Calculated properties

Calculations on Pd3Ni3GeSi5 in #99 (under uniaxial strain of -2.4% in the [110] direction) with HSE06 yield an average volume per atom of 12.8 Å^3/atom.